compound; space group; case; method; remark; result
individual molybdenum atom adsorbed on the (111) surface of platinum under an equibiaxial compressive strain of 3%; -; -; r2SCAN+rVV10; functionals disagree on its spin; "minimum adatom–Pt distance at the TS of the lowest-barrier hop 2.43 Å; transition-state height above the clean surface's topmost atom, for the lowest-barrier hop 1.91 Å; q_Bader(TS), lowest-barrier hop 0.96 e; size of the adatom's Hirshfeld spin moment at the activated state of the easiest hop 2.49 μ_B"
gaseous Nb(O)HEt; -; name: ethylhydridooxoniobium; ωB97M-V//ωB97X-D3(BJ); not checked against measurements; adiabatic EA (anion rearranges during geometry optimization) 1.05 eV
bulk HfF4; C2/c; etch reaction HfF4(s) + 3 Hacnac(g) → HfF(acnac)3(g) + 3 HF(g) (acnac = 4-iminopent-2-en-2-olate); r2SCAN+rVV10; -; overall reaction energy per atom removed 2.99 eV
B_C–H complex near the interface between SiO2 and the polar faces of 4H-SiC; -; distance from interface 1 6.4 Å, within 4H-SiC, (0001) Si-face in contact with SiO2; HISS; "one site in one model; the passivant doesn't stay bonded at the defect; the same calculation in HSE06 missed its lab check"; ε(0/-2) − E_VBM, 4H-SiC 3.19 eV
α-alumina; R-3c; Hf replacing Al paired with a missing O atom, charge 0, spin 1/2, about C1 symmetry, nucleus: Hf with 5 O at 2.02 to 2.34 Å, part of the defect and with the most spin; HSE06; "hardly checked against measurements for such a metal; the orbital term is left out, and may be large; the isotropic part lacks core polarization"; "principal component of A(¹⁷⁷Hf) with the smallest absolute value 13.4 MHz; intermediate-magnitude principal value of the ¹⁷⁷Hf hyperfine tensor -29.5 MHz; hafnium-177 hyperfine interaction tensor eigenvalue farthest from zero 41.3 MHz"
ruthenium (10-10) surface, bare before adsorption, with 1.1 × 10¹⁴ Cl atoms/cm² adsorbed; -; removal of one surface atom as Ru(g), A = 0.92 nm² per surface cell; RPBE//r2SCAN+rVV10; "not checked against measurements; an upper bound; its electronic state is in doubt; r2SCAN+rVV10's magnetism here may be an artefact"; energy of removal at the most favourable site found, using surface ligands where any are needed 7.09 eV
the aqueous cleavage of the Hf-O bond of Hf(OH)3-OHf(OH)3 (a cluster model of HfO2) by HF; -; 2 further explicit waters, etchant at 1 mol/L, an alternative to the lowest path found, a path on which the metal first binds the new group; PBE0-D3(BJ)/SMD//B3LYP-D4; "this method missed its lab check; the metal has fewer neighbors than in many solids, so may react far more easily than its film; the metal may hold too few waters; ωB97M-V's barriers on metals are below measured ones; forms with a further bridge, which can be much lower, were left out"; Δ‡G at 25 °C (greatest increase from the reactants or any preceding local minimum) 44.3 kJ/mol
3.0×10²¹ cm⁻³ Tl-doped SiC (polytype 4H, P63mc, Si-site dopant fraction 6.25%); -; dopants: neutral and periodic, site: hexagonal, neighbors: 4 C, lattice: undoped r2SCAN, site symmetry: 3m, SOC: off; HSE06 on r2SCAN geometries; "not checked against measurements; another form is close in energy, and other methods may prefer it"; "total spin moment per impurity 0.78 μ_B; local spin moment m_Tl 0.09 μ_B; magnetic moment on the nearest neighbors of Tl 0.40 μ_B"
HZO; Pc; Al replacing Hf paired with Al replacing Hf, polar orthorhombic phase, Hf and Zr in alternate (001) planes, charge -1, spin 1/2, about C1 symmetry, nucleus: Al with 6 O at 1.86 to 2.03 Å, part of the defect, 1.86 Å from the atom with the most spin; DD-PBE0 on HSE06 geometries; "this charge is never the stable one; the isotropic part lacks core polarization"; "a_iso(²⁷Al) -29.8 MHz; ²⁷Al dipolar hyperfine coupling b (A∥ = a_iso + 2b) 1.32 MHz"
wurtzite AlN alloyed with Zn and Ti at 8.33% and 8.33% of the cation sites, respectively; -; (0001) epitaxial film, -1% biaxial strain, alloy modeled by one Al40Zn4Ti4N48 SQS, polarization reversal of 48 formula units along the lowest path found without constraints; r2SCAN+rVV10; not checked against measurements; energy barrier for polarization reversal 87.7 meV per formula unit
indium zinc oxide (amorphous, 5 In per 1 Zn); -; "O atom (bonded to 3 In and 1 Zn; 2.97 Å from the defect) at an O vacancy (charge +2; the missing O was bonded to 4 In; nearest metals In at 2.2 Å, In at 2.2 Å, In at 2.4 Å, In at 2.4 Å and In at 3.0 Å)"; HSE06 on r2SCAN geometries; "such values missed their lab check; a learned potential made the glass"; NQCC C_Q for ¹⁷O 4.22 MHz
interstitial O in amorphous In-Ga-Zn oxide (In:Ga:Zn = 1:4:1); -; at a site where it rests at charge 0 as a peroxide ion, with O bonded to Ga at 1.94 Å, In at 2.22 Å, and O bonded to Ga at 1.93 Å, Ga at 2.27 Å, Fermi level at the conduction band minimum, against ½O2; r2SCAN; "a learned potential made the glass; not checked against measurements, and a related check on crystals missed; a single hole may be bound too weakly; one site in one model; a lower form of another sort isn't counted"; formation energy of the defect in the -1 charge state -0.22 eV
clean Nb(110); -; ordered monolayer of the phosphonic acid C18H39O3P (R-PO(OH)2 → RPO3H* + ½ H2, R = octadecyl), molecules packed at 5.21 per nm², 2 to a cell; rev-vdW-DF2; "this kind of calculation missed its lab check; such changes were mostly too negative"; work-function modification Δϕ due to the coating -2.39 eV
tetragonal GeSi3; P-4m2; Ni replacing Ge, ordered alloy; G0W0@r2SCAN + r2SCAN relaxation energies; "less sure for a partly filled d or f shell; not converged with the cell's size; not checked against measurements"; (+/0) CTL above the VBM 0.16 eV
amorphous Si2N2O terminated with 1.7 NH2, 3.4 OH and 3.4 NH groups per nm²; -; "etch step (*O)Si(OH)3 + H2O(g) → *OH + Si(OH)4(g) (H2O breaking the last Si-O back bond; once the site has reacted with 2 H2O), Si center with Si-O distances of 1.62, 1.62, 1.63 and 1.63 Å before reaction, 1.62 Å bond cleaved, 1.18 nm² simulation cell"; r2SCAN+rVV10; "its edge-sharing tetrahedra may be unusually reactive; one patch of a glass that a learned potential made; one site of one small amorphous model; the surface is metastable, as it has a lower form"; calculated gap between the highest occupied and lowest unoccupied levels of the thin slab, surface states included, after the step and loss of any gaseous product 4.48 eV
aluminum nitride; -; Ir replacing Al, charge +1, spin 1/2, about C1 symmetry, nucleus: Al with 4 N at 1.87 to 1.88 Å, 3.25 Å from the atom with the most spin; HSE06; the isotropic part lacks core polarization; "a_iso(²⁷Al) 17.9 MHz; ²⁷Al dipolar hyperfine coupling b (A∥ = a_iso + 2b) 2.07 MHz"
the reaction SiCl4* → SiCl3* + Cl* on Ni/Si-terminated NiSi(111) precovered with 1.9 (EtCp) per nm²; -; 1.54 nm² cell; harmonic transition-state theory on RPBE//rev-vdW-DF2; may be too fast, as any rise to the separated fragments isn't counted; log10 of the reactive sticking coefficient at 300 °C, neglecting site blocking by the layer -14.5
monoclinic hafnium oxide; P21/c; Ca replacing Hf paired with interstitial Cu, charge -3, atom: O with 2 Hf at 2.05 to 2.06 Å, 1 Cu at 2.07 Å, 1 Ca at 2.28 Å and 1 O at 2.51 Å, 2.1 Å from the defect; r2SCAN ΔSCF; such values missed their lab check; "O 1s XPS chemical shift vs. the equivalent site in the defect-free crystal -1.35 eV; O 1s binding energy minus its site-averaged value in the defect-free lattice -1.59 eV; O 1s BE shift due to initial-state effects, relative to the same lattice site in the pristine bulk -0.96 eV; final-state term of the O 1s CLS (referenced to the equivalent site in the defect-free bulk) -0.39 eV"
cubic boron arsenide; F-43m; interstitial Mn, growth conditions chosen to minimise the dopant's formation energy, Mn chemical potential -1.03 eV referenced to the element; r2SCAN with HSE06 band edges; "a lower state may be missing; not checked against measurements"; "charge-state +2 formation energy (EF at the VB maximum) 3.58 eV; charge-state +1 formation energy (EF at the VB maximum) 3.77 eV; charge-state 0 formation energy (EF at the VB maximum) 4.60 eV; charge-state -1 formation energy (EF at the VB maximum) 6.11 eV; energy of defect formation with the Fermi level at the gap centre 4.60 eV"
NbN; P-6m2; Na on Nb's site; RPBE on r2SCAN geometries; "not checked against measurements; a structure wasn't relaxed in its final electronic state"; heat of solution of sodium (references: bulk Na and bulk Nb) 3.58 eV
a-InGaZnO4 (cooling rate 3 K/ps); -; "O atom (neighbours Ga at 1.87 Å (which has 4 O), In at 2.15 Å (6 O), In at 2.16 Å (4 O); 2.44 Å from the defect) at interstitial H (charge -1; as H on metal; nearest metals Ga at 1.8 Å, In at 1.9 Å, Ga at 2.6 Å, In at 2.8 Å and Zn at 3.5 Å)"; r2SCAN; "such values missed their lab check; a learned potential made the glass; usually not the lowest form at this charge; includes a lasting rearrangement of the glass"; "NQCC C_Q for ¹⁷O 3.71 MHz; ηQ 0.71"
indium zinc oxide (amorphous, 1 In per 1 Zn); -; "O atom (bonded to 3 In and 1 Zn; 3.98 Å from the defect) at an O vacancy (charge +2; the missing O was bonded to 1 In and 2 Zn; nearest metals Zn at 2.0 Å, In at 2.1 Å, Zn at 2.4 Å, Zn at 3.4 Å and Zn at 3.4 Å)"; r2SCAN; "such values missed their lab check; a learned potential made the glass; includes a lasting rearrangement of the glass"; "NQCC C_Q for ¹⁷O -1.27 MHz; ηQ 0.72"
interstitial H in amorphous In-Ga-Sn oxide (In:Ga:Sn = 1:1:1); -; mean over sites; HSE06 (relaxed in HSE06); "a learned potential made the glass; not checked against measurements; the RPA puts such levels lower in energy; some of its traps are shallow in r2SCAN, and may ionise in a larger cell"; "(+/-) CTL below the CBM -0.60 eV; thermodynamic transition level ε(+1/-1) measured downwards from the CBM, after any downhill hop in each charge state -0.61 eV"
non-crystalline In–Ga–Zn oxide with [In]:[Ga]:[Zn] = 3:1:1; -; "13 O atoms (those within 4 Å of the defect) at an O vacancy (charge +2; the missing O was bonded to 4 In; nearest metals In at 2.2 Å, In at 2.4 Å, In at 2.5 Å, In at 2.8 Å and Zn at 3.3 Å)"; r2SCAN; "not checked against measurements; a learned potential made the glass; includes a lasting rearrangement of the glass; without the cell's charged background, about 0.2 eV higher per unit of positive charge"; initial-state contribution to the mean oxygen 1s binding-energy shift from the same atoms in the absence of the defect 0.12 eV